Relaxed structures from a DFT study of an N vacancy near the interface of amorphous Al2O3 on amorphous Si3N4

They can include metastable forms and reference structures, such as a clean host or a free molecule. Learned potentials proposed many of the starting structures, and made any amorphous part.

A periodic cell (Al52N71O78Si54, charge +3), relaxed in HSE06:
255
Lattice="11 0 0 0 11 0 0 0 22.616" pbc="T T T"
Si 0.792 6.224 0.131
O 0.011 4.775 0.236
Si 5.676 1.163 0.26
N 6.469 2.705 0.264
N 10.67 1.946 0.383
N 4.448 4.937 0.359
O 10.985 7.576 0.529
N 0.091 10.3 0.468
Si 10.087 8.926 0.691
Si 5.926 4.267 0.773
N 2.162 3.245 0.877
Al 1.949 9.999 0.91
Al 8.662 2.398 0.975
O 8.49 0.585 1.111
Si 3.011 1.785 1.238
N 2.112 6.043 1.188
Si 3.067 4.64 1.327
Si 3.208 7.32 1.32
N 6.718 9.175 1.313
Si 0.04 0.7 1.526
N 8.798 6.023 1.661
N 5.917 0.508 1.83
N 1.782 0.667 1.901
N 2.463 8.665 2.004
Si 7.403 10.71 2.002
N 9.424 9.016 2.235
Si 6.078 8.056 2.317
N 6.381 4.77 2.35
N 3.95 1.997 2.649
N 4.521 7.294 2.629
Si 8.81 7.436 2.645
N 8.771 3.179 2.689
Si 8.134 4.767 2.679
N 3.609 4.587 3.035
N 10.616 0.486 3.146
Si 4.864 0.65 3.129
Si 5.076 5.418 3.297
N 7.175 7.374 3.3
Si 3.335 8.758 3.441
Si 9.586 10.146 3.586
N 7.965 10.728 3.63
Si 1.191 0.948 3.736
N 3.826 10.364 3.708
Si 3.305 3.053 3.82
N 1.659 2.559 3.997
N 0.421 4.969 4.148
N 9.575 7.248 4.08
N 5.687 0.905 4.544
Si 8.895 3.144 4.457
N 8.448 4.997 4.45
Si 10.227 5.869 4.735
N 5.729 5.637 4.841
Si 7.287 6.393 4.757
Si 7.247 0.506 5.003
Si 0.722 3.628 5.044
N 2.829 8.605 5.066
N 10.075 9.526 5.086
N 1.417 0.004 5.165
N 7.761 2.215 5.318
Si 3.039 10.373 5.32
N 4.021 2.87 5.38
N 10.261 2.865 5.517
Si 9.372 8.031 5.664
Si 4.928 1.485 5.922
N 7.648 7.529 5.945
N 10.29 6.704 6.248
Si 0.088 10.412 6.156
N 7.289 10.356 6.319
N 3.861 0.281 6.507
Si 5.252 5.519 6.498
Si 3.006 7.769 6.524
N 1.513 3.756 6.567
N 4.704 7.219 6.734
Si 7.253 2.913 6.843
Si 3.177 3.47 6.758
N 9.945 0.508 6.912
N 3.838 4.955 7.12
Si 7.233 8.715 7.078
N 6.098 1.662 7.168
Si 10.114 2.179 7.181
N 6.355 4.384 7.283
N 1.901 6.697 7.276
N 8.92 8.985 7.508
N 0.586 9.421 7.47
Si 8.538 10.717 7.452
Si 0.221 6.497 7.6
N 8.686 2.834 7.848
N 3.284 8.979 7.794
N 3.549 2.494 8.115
Si 3.577 0.793 8.156
Si 0.9 3.939 8.215
Si 4.633 7.995 8.248
Si 2.983 5.823 8.319
N 0.302 2.379 8.501
N 10.728 5.097 8.521
N 6.264 8.442 8.541
Si 10.285 8.9 8.51
Si 1.911 9.643 8.573
N 2.083 0.316 8.744
Si 6.338 1.078 8.787
N 7.733 0.035 8.953
N 10.758 7.417 8.953
Si 6.1 4.039 9.071
N 2.201 4.567 9.126
N 4.831 0.427 9.302
N 3.887 6.89 9.399
Si 8.347 3.214 9.514
N 6.756 2.509 9.566
Si 3.33 3.387 9.611
N 7.564 4.776 9.614
Si 1.25 1.505 9.683
N 10.003 9.857 9.837
N 4.719 4.297 10.01
Si 10.614 6.107 9.976
N 1.675 9.152 10.205
Si 6.259 8.439 10.284
Si 8.468 10.328 10.377
N 2.415 2.39 10.626
Al 3.126 8.124 10.702
N 9.405 3.053 10.842
O 6.351 6.752 10.826
N 4.764 9.103 10.824
Si 7.719 5.751 10.906
O 9.231 6.285 10.891
Si 0.352 10.021 10.906
Si 4.636 10.849 10.904
N 0.349 0.809 10.992
Al 4.62 5.8 11.064
O 0.747 5.976 11.082
N 7.547 9.064 11.159
N 8.724 0.401 11.647
Si 9.906 1.58 11.574
O 3.313 0.072 11.925
O 3.483 6.911 11.947
N 5.712 0.465 12.076
Al 2.683 1.731 12.327
O 10.951 9.465 12.323
O 7.716 4.994 12.44
Al 9.242 3.965 12.455
Al 7.383 0.314 12.842
O 4.995 5.153 12.799
Al 0.954 5.804 12.779
Al 7.306 8.477 12.945
O 4.002 2.768 13.083
O 9.843 2.3 13.195
O 10.584 4.698 13.256
Al 4.717 10.263 13.341
Al 5.375 1.766 13.408
O 2.006 4.449 13.35
Al 4.312 7.285 13.489
O 6.171 7.251 13.453
Al 9.928 9.727 13.631
O 1.445 1.709 13.716
Al 6.502 5.501 13.806
O 1.17 7.17 13.752
O 8.869 8.274 13.787
O 6.615 9.867 13.846
O 7.11 1.786 13.885
Al 0.659 3.372 13.925
Al 3.698 4.407 13.933
O 3.933 8.887 13.92
O 8.746 10.905 14.234
O 4.49 0.598 14.456
Al 8.801 1.709 14.823
O 3.833 6.179 14.784
O 0.273 9.88 14.803
Al 0.979 0.54 15.04
Al 0.861 8.22 15.007
O 5.937 4.275 15.149
O 7.841 5.973 15.092
Al 8.794 7.431 15.372
O 8.726 3.429 15.485
Al 7.439 10.267 15.507
O 10.489 1.254 15.728
O 0.531 3.585 15.704
O 3.359 3.69 15.658
O 10.498 7.417 15.955
O 2.307 0.13 16.111
Al 4.235 0.25 16.171
Al 7.432 4.57 16.175
Al 3.073 6.78 16.219
O 2.155 8.293 16.212
O 8.054 8.767 16.312
O 8.137 0.87 16.415
O 6.009 10.683 16.427
Al 4.918 3.457 16.483
Al 10.034 3.594 16.645
O 1.739 5.695 16.626
Al 1.956 3.944 16.695
O 4.851 1.756 16.873
Al 0.144 6.305 17.163
Al 9.846 0.828 17.35
Al 6.579 1.294 17.261
Al 2.288 9.73 17.271
O 6.794 3.188 17.361
O 9.747 5.211 17.371
O 6.748 5.682 17.578
O 3.938 10.131 17.607
O 4.093 6.862 17.666
O 9.546 2.509 17.966
O 4.515 4.156 18.078
O 9.439 10.215 18.097
Al 5.791 6.985 18.221
Al 8.117 8.957 18.154
O 1.466 3.439 18.335
O 6.303 8.63 18.339
O 0.403 0.814 18.412
O 1.251 9.288 18.598
Al 6.265 4.312 18.722
Al 5.343 10.129 18.663
O 6.642 0.404 18.846
O 0.726 6.461 18.814
O 8.866 7.494 18.863
Al 9.137 5.787 19.345
Al 3.571 6.299 19.293
Al 10.867 10.28 19.259
Al 1.424 1.934 19.423
Al 9.129 3.178 19.506
Al 3.942 3.422 19.62
O 7.847 4.491 19.622
O 3.211 1.836 19.75
O 10.275 4.475 19.796
Al 1.177 7.853 19.846
Al 1.037 4.825 19.893
O 5.278 6.203 19.851
O 2.884 4.851 19.965
O 2.988 7.785 20.035
O 5.619 3.473 20.215
O 7.849 9.487 20.233
O 4.415 10.228 20.206
Al 7.814 0.34 20.285
O 8.048 2.116 20.389
O 10.773 8.813 20.425
O 9.702 0.265 20.464
Al 9.121 8.197 20.61
O 1.365 0.588 20.773
O 1.006 3.191 20.948
Al 3.234 0.41 21.002
O 9.035 6.464 21.091
Al 7.127 3.417 21.229
O 1.067 6.34 21.16
Al 4.001 8.773 21.202
O 5.814 8.138 21.452
Al 10.863 0.549 21.67
Al 5.286 6.364 21.744
O 6.593 0.145 21.821
Al 6.994 9.315 22.01
O 2.822 9.844 22.039
O 6.764 5.306 22.238
O 8.672 3.735 22.325
O 8.797 8.789 22.319
Al 8.694 5.487 22.512
O 3.894 7.458 22.49
N 3.982 1.212 22.563
Si 0.705 3.299 22.571

A periodic cell (Al52N71O78Si54, charge +3), relaxed in HSE06:
255
Lattice="11 0 0 0 11 0 0 0 22.616" pbc="T T T"
Si 0.878 6.245 0.129
Si 5.769 1.135 0.209
O 0.07 4.802 0.229
N 6.575 2.66 0.276
N 4.517 4.888 0.324
N 10.714 1.94 0.434
N 0.147 10.278 0.448
O 0.054 7.581 0.541
Si 10.143 8.928 0.691
Al 2.038 10 0.678
N 2.225 3.3 0.8
Si 5.992 4.214 0.765
Si 3.125 1.843 1.035
Al 8.745 2.352 0.973
O 8.467 0.564 1.118
N 2.198 6.105 1.195
Si 3.121 4.669 1.298
Si 3.376 7.321 1.327
N 6.794 9.146 1.31
N 1.994 0.663 1.423
Si 0.311 0.693 1.516
N 8.858 5.984 1.654
N 5.872 0.438 1.825
N 2.665 8.77 1.943
Si 7.412 10.681 2.01
Si 6.181 7.951 2.246
N 9.495 8.995 2.245
N 6.442 4.684 2.347
N 4.759 7.048 2.379
N 4.016 2.123 2.513
Si 8.895 7.399 2.635
N 8.823 3.138 2.695
Si 8.176 4.726 2.664
N 3.622 4.617 3.022
N 10.953 0.301 3.145
Si 4.813 0.777 3.078
Si 5.116 5.436 3.199
N 7.273 7.35 3.298
Si 2.821 9.255 3.491
Si 9.685 10.133 3.575
N 8.06 10.769 3.621
Si 3.322 3.079 3.762
N 3.066 10.914 3.849
Si 1.385 0.832 4.015
N 1.702 2.495 3.992
N 9.71 7.219 4.046
N 0.416 4.892 4.155
Si 8.873 3.093 4.445
N 8.466 4.976 4.446
N 5.587 0.651 4.542
Si 10.227 5.8 4.737
Si 7.28 6.358 4.733
N 5.717 5.646 4.791
Si 7.232 0.441 4.986
Si 0.71 3.538 5.026
N 2.763 8.747 5.073
N 10.054 9.515 5.132
N 7.661 2.198 5.271
N 4.045 2.819 5.342
N 10.234 2.773 5.504
N 1.263 0.136 5.59
Si 9.388 7.973 5.596
Si 2.837 10.46 5.66
Si 4.926 1.433 5.922
N 7.665 7.498 5.917
N 10.243 6.651 6.255
N 7.228 10.313 6.323
Si 10.916 10.409 6.325
Si 5.206 5.532 6.432
N 1.506 3.689 6.543
Si 2.93 7.761 6.484
N 3.88 0.308 6.635
Si 3.179 3.447 6.723
N 4.623 7.248 6.672
Si 7.204 2.919 6.82
N 9.784 0.502 7.011
N 3.788 4.968 7.048
Si 7.211 8.662 7.058
N 6.086 1.646 7.172
Si 10.054 2.163 7.195
N 6.298 4.395 7.249
N 1.833 6.694 7.23
Si 8.405 10.688 7.524
Si 0.159 6.476 7.613
N 8.827 8.981 7.607
N 0.468 9.406 7.583
N 3.176 9.009 7.724
N 8.642 2.882 7.819
N 3.543 2.531 8.129
Si 0.882 3.911 8.178
Si 4.562 8.026 8.2
Si 3.558 0.846 8.251
Si 2.943 5.83 8.267
N 0.263 2.363 8.489
N 10.7 5.056 8.511
N 6.198 8.422 8.511
Si 10.184 8.852 8.601
Si 1.833 9.654 8.606
N 2.059 0.323 8.782
Si 6.292 1.11 8.824
N 7.642 0.039 9.018
Si 6.06 4.078 9.041
N 10.692 7.364 8.986
N 2.166 4.584 9.085
N 3.817 6.924 9.341
N 4.799 0.479 9.377
Si 8.311 3.253 9.489
N 6.719 2.557 9.554
Si 3.288 3.424 9.611
N 7.528 4.819 9.58
Si 1.202 1.518 9.695
N 9.933 9.811 9.928
N 4.681 4.335 9.99
Si 10.593 6.038 9.988
N 1.624 9.146 10.23
Si 6.204 8.432 10.268
Si 8.4 10.324 10.424
N 2.365 2.427 10.624
Al 3.084 8.12 10.695
N 9.363 3.069 10.824
O 6.307 6.747 10.821
N 4.711 9.103 10.79
Si 7.681 5.745 10.909
O 9.224 6.204 10.934
Si 0.31 10.033 10.941
N 0.292 0.821 10.984
Si 4.598 10.841 10.952
Al 4.606 5.798 11.078
O 0.739 5.921 11.081
N 7.484 9.046 11.175
Si 9.852 1.594 11.57
N 8.665 0.424 11.661
O 3.264 0.1 11.918
O 3.463 6.903 11.929
N 5.687 0.422 12.132
Al 2.657 1.748 12.322
Al 9.229 3.995 12.436
O 7.671 4.98 12.437
O 10.97 9.529 12.389
O 4.975 5.151 12.804
Al 0.945 5.795 12.783
Al 7.369 0.312 12.892
Al 7.297 8.467 12.967
O 3.989 2.76 13.089
O 9.812 2.318 13.182
O 10.569 4.703 13.265
Al 5.354 1.757 13.435
O 1.993 4.439 13.359
Al 4.76 10.242 13.418
O 6.156 7.242 13.454
Al 4.296 7.265 13.476
O 1.425 1.708 13.711
O 1.164 7.183 13.722
Al 9.928 9.725 13.688
Al 6.49 5.496 13.819
O 8.868 8.272 13.795
O 7.087 1.785 13.916
Al 0.636 3.368 13.927
Al 3.684 4.399 13.944
O 3.922 8.87 13.904
O 6.615 9.849 13.905
O 8.739 10.909 14.246
O 4.497 0.59 14.5
Al 8.799 1.716 14.833
O 3.82 6.166 14.773
O 0.27 9.868 14.86
Al 0.981 0.538 15.043
Al 0.875 8.205 15.008
O 7.849 5.975 15.085
O 5.947 4.283 15.161
Al 8.81 7.425 15.385
O 8.738 3.43 15.494
Al 7.455 10.266 15.561
O 10.49 1.259 15.719
O 0.541 3.58 15.704
O 3.378 3.681 15.671
O 10.518 7.394 15.949
O 2.311 0.142 16.114
Al 4.228 0.274 16.209
Al 7.454 4.575 16.181
Al 3.095 6.772 16.223
O 2.178 8.282 16.198
O 8.099 8.77 16.332
O 8.147 0.869 16.418
Al 4.941 3.468 16.505
O 6.02 10.668 16.503
O 1.758 5.69 16.619
Al 10.049 3.586 16.654
Al 1.965 3.937 16.694
O 4.882 1.765 16.897
Al 0.164 6.297 17.172
Al 6.617 1.323 17.292
Al 2.298 9.722 17.254
Al 9.881 0.817 17.355
O 6.816 3.198 17.371
O 9.77 5.201 17.374
O 6.802 5.677 17.576
O 4.152 6.83 17.634
O 3.946 10.112 17.585
O 9.569 2.496 17.969
O 4.546 4.17 18.1
O 9.496 10.211 18.104
Al 5.841 6.975 18.207
Al 8.181 8.948 18.195
O 1.477 3.442 18.332
O 6.365 8.608 18.323
O 0.444 0.809 18.387
O 1.294 9.275 18.593
Al 5.426 10.126 18.551
Al 6.304 4.329 18.749
O 6.722 0.4 18.842
O 0.768 6.443 18.813
O 8.942 7.473 18.858
Al 9.184 5.771 19.346
Al 3.637 6.225 19.256
Al 10.934 10.284 19.279
Al 1.453 1.922 19.408
Al 9.178 3.163 19.517
Al 3.998 3.388 19.64
O 7.896 4.479 19.627
O 3.246 1.809 19.675
O 10.322 4.465 19.793
O 5.346 6.155 19.828
Al 1.251 7.836 19.835
Al 1.081 4.807 19.886
O 2.927 4.809 19.979
O 3.07 7.734 19.962
O 4.54 10.196 20.118
O 5.675 3.442 20.219
O 7.937 9.457 20.202
Al 7.882 0.319 20.28
O 8.1 2.098 20.388
O 10.848 8.798 20.429
O 9.764 0.262 20.476
Al 9.205 8.172 20.61
O 1.41 0.56 20.731
Al 3.337 0.38 20.9
O 1.016 3.157 20.939
O 9.103 6.444 21.091
Al 4.117 8.723 21.093
Al 7.195 3.403 21.236
O 1.143 6.344 21.155
O 5.913 8.081 21.432
Al 10.926 0.558 21.684
Al 5.348 6.318 21.748
O 6.681 0.094 21.807
O 2.921 9.798 21.859
Al 7.073 9.275 22.006
O 6.838 5.248 22.224
O 8.765 3.697 22.312
O 8.86 8.766 22.313
N 4.131 1.271 22.391
O 3.94 7.46 22.435
Al 8.801 5.444 22.507
Si 0.733 3.303 22.567

A periodic cell (Al52N71O78Si54, charge +2, net moment 1 μB), relaxed in HSE06:
255
Lattice="11 0 0 0 11 0 0 0 22.616" pbc="T T T"
Si 5.723 1.12 0.222
O 0.037 4.775 0.24
Si 0.825 6.227 0.152
N 6.528 2.637 0.273
N 4.46 4.833 0.312
N 10.694 1.926 0.404
N 0.132 10.26 0.467
O 10.992 7.566 0.556
Si 10.101 8.918 0.717
N 2.191 3.268 0.82
Si 5.931 4.182 0.783
Al 2.044 9.969 0.84
Al 8.74 2.385 0.971
O 8.476 0.599 1.116
Si 3.092 1.826 1.103
N 2.138 6.075 1.207
Si 3.079 4.653 1.323
Si 3.322 7.295 1.35
N 6.69 9.254 1.438
Si 0.223 0.684 1.519
N 1.93 0.673 1.624
N 8.736 6.031 1.66
N 5.866 0.377 1.824
N 2.754 8.762 2.002
Si 7.47 10.742 2.069
N 9.369 9.034 2.236
N 4.701 6.936 2.332
N 6.407 4.63 2.356
N 4.071 2.109 2.503
Si 8.692 7.456 2.639
N 8.819 3.157 2.684
Si 8.126 4.73 2.668
Si 5.754 8.287 2.671
N 3.605 4.591 3.03
N 10.901 0.305 3.134
Si 4.787 0.72 3.129
Si 5.097 5.438 3.184
N 7.106 7.493 3.332
Si 3.592 9.139 3.45
Si 9.687 10.139 3.595
N 8.094 10.833 3.66
Si 1.504 0.752 3.789
Si 3.348 3.058 3.757
N 3.277 10.891 3.781
N 1.738 2.456 3.954
N 9.548 7.212 4.029
N 0.369 4.862 4.095
Si 8.895 3.125 4.442
N 8.438 4.985 4.435
N 5.657 0.713 4.544
Si 10.205 5.811 4.674
Si 7.262 6.426 4.713
N 5.715 5.66 4.785
Si 7.268 0.484 5.023
Si 0.733 3.516 4.969
N 3.01 8.765 5.058
N 10.078 9.493 5.12
N 7.704 2.225 5.29
N 4.077 2.823 5.335
N 1.34 0.07 5.411
N 10.255 2.794 5.497
Si 2.924 10.456 5.514
Si 9.382 7.975 5.602
Si 4.949 1.438 5.919
N 7.678 7.484 5.971
N 10.322 6.676 6.184
Si 0.015 10.409 6.246
N 7.277 10.324 6.335
Si 5.254 5.523 6.433
N 1.537 3.705 6.495
Si 3.059 7.812 6.467
N 3.889 0.301 6.599
Si 3.206 3.449 6.702
N 4.721 7.225 6.732
Si 7.237 2.923 6.827
N 9.867 0.495 6.97
N 3.834 4.955 7.047
Si 7.243 8.674 7.085
N 6.115 1.645 7.169
Si 10.092 2.164 7.17
N 1.921 6.731 7.193
N 6.338 4.386 7.262
Si 0.242 6.502 7.547
N 0.544 9.427 7.544
Si 8.486 10.689 7.504
N 8.883 8.978 7.593
N 8.676 2.857 7.827
N 3.269 8.989 7.794
N 3.559 2.523 8.113
Si 0.916 3.924 8.131
Si 3.585 0.831 8.211
Si 2.989 5.839 8.242
Si 4.626 8.001 8.247
N 10.741 5.081 8.448
N 0.302 2.377 8.467
N 6.254 8.437 8.554
Si 10.258 8.869 8.562
Si 1.899 9.649 8.592
N 2.094 0.323 8.78
Si 6.333 1.092 8.806
N 10.78 7.382 8.935
N 7.707 0.041 9.002
Si 6.083 4.057 9.045
N 2.195 4.591 9.054
N 4.832 0.46 9.348
N 3.869 6.889 9.378
Si 8.335 3.234 9.489
N 6.747 2.535 9.557
Si 3.31 3.424 9.589
N 7.549 4.796 9.591
Si 1.234 1.526 9.672
Si 10.629 6.054 9.93
N 9.982 9.802 9.911
N 4.708 4.311 9.999
N 1.667 9.153 10.227
Si 6.246 8.441 10.291
Si 8.451 10.32 10.409
N 2.389 2.435 10.615
Al 3.116 8.118 10.692
N 9.39 3.061 10.825
O 6.343 6.753 10.832
N 4.748 9.103 10.826
Si 7.718 5.755 10.891
O 9.248 6.245 10.865
Si 0.352 10.034 10.928
Si 4.625 10.849 10.928
N 0.327 0.825 10.971
Al 4.615 5.804 11.051
O 0.746 5.915 11.058
N 7.526 9.059 11.189
Si 9.888 1.589 11.565
N 8.708 0.411 11.662
O 3.295 0.099 11.916
O 3.474 6.904 11.938
N 5.706 0.441 12.109
Al 2.671 1.751 12.31
Al 9.245 3.982 12.432
O 7.714 5.003 12.431
O 10.998 9.539 12.381
O 4.989 5.158 12.802
Al 0.952 5.797 12.761
Al 7.382 0.307 12.867
Al 7.308 8.469 12.967
O 4 2.763 13.089
O 9.835 2.314 13.185
O 2.002 4.443 13.35
O 10.58 4.703 13.254
Al 5.364 1.754 13.424
Al 4.741 10.246 13.373
O 6.171 7.245 13.465
Al 4.31 7.266 13.481
O 1.437 1.706 13.711
O 1.147 7.176 13.722
Al 9.936 9.727 13.667
Al 6.505 5.495 13.809
O 8.879 8.271 13.797
O 7.1 1.78 13.903
Al 0.646 3.369 13.919
Al 3.693 4.404 13.937
O 3.933 8.871 13.911
O 6.619 9.854 13.881
O 8.746 10.904 14.245
O 4.491 0.584 14.477
Al 8.797 1.709 14.829
O 3.82 6.171 14.78
O 0.268 9.865 14.855
Al 0.979 0.536 15.043
Al 0.868 8.201 15.009
O 7.849 5.969 15.094
O 5.946 4.277 15.156
Al 8.805 7.424 15.387
O 8.731 3.421 15.492
Al 7.447 10.26 15.539
O 10.487 1.254 15.727
O 0.535 3.577 15.697
O 3.369 3.685 15.664
O 10.509 7.398 15.957
O 2.307 0.129 16.114
Al 4.23 0.249 16.19
Al 7.446 4.569 16.186
Al 3.084 6.765 16.232
O 2.17 8.279 16.204
O 8.074 8.762 16.329
O 8.137 0.862 16.419
Al 4.929 3.455 16.495
O 6.01 10.665 16.463
O 1.741 5.686 16.624
Al 10.044 3.577 16.652
Al 1.957 3.934 16.695
O 4.863 1.751 16.878
Al 0.144 6.287 17.174
Al 6.59 1.294 17.279
Al 2.283 9.717 17.268
Al 9.855 0.817 17.358
O 6.801 3.179 17.363
O 9.749 5.194 17.359
O 6.765 5.665 17.588
O 3.935 10.113 17.599
O 4.117 6.827 17.662
O 9.548 2.496 17.973
O 4.528 4.144 18.093
O 9.45 10.21 18.108
Al 5.806 6.961 18.243
Al 8.136 8.944 18.19
O 1.456 3.425 18.321
O 6.322 8.604 18.334
O 0.408 0.804 18.403
O 1.246 9.274 18.59
Al 5.371 10.108 18.622
Al 6.279 4.294 18.738
O 6.671 0.386 18.847
O 0.73 6.445 18.818
O 8.89 7.471 18.865
Al 3.592 6.266 19.298
Al 10.884 10.275 19.276
Al 1.426 1.925 19.42
Al 9.137 5.774 19.367
Al 9.146 3.163 19.522
Al 3.96 3.396 19.642
O 7.861 4.471 19.624
O 3.216 1.811 19.709
O 10.284 4.472 19.792
Al 1.042 4.821 19.91
O 5.293 6.192 19.869
Al 1.19 7.836 19.85
O 2.888 4.822 19.964
O 3 7.77 19.977
O 5.642 3.434 20.214
O 7.881 9.454 20.218
O 4.47 10.181 20.169
Al 7.843 0.311 20.29
O 8.065 2.093 20.39
O 10.785 8.796 20.431
O 9.723 0.246 20.484
Al 9.137 8.178 20.628
O 1.376 0.564 20.745
Al 3.271 0.368 20.949
O 0.994 3.169 20.935
O 9.028 6.451 21.102
Al 7.149 3.398 21.247
O 1.077 6.341 21.167
Al 4.032 8.717 21.169
O 5.847 8.103 21.53
Al 10.894 0.521 21.69
O 6.64 0.089 21.818
Al 5.274 6.316 21.82
O 2.851 9.812 21.942
Al 7.016 9.288 22.06
O 6.772 5.226 22.223
O 8.716 3.719 22.315
O 8.79 8.768 22.349
N 4.068 1.223 22.447
O 3.835 7.39 22.41
Al 8.667 5.474 22.525
Si 0.715 3.294 22.57
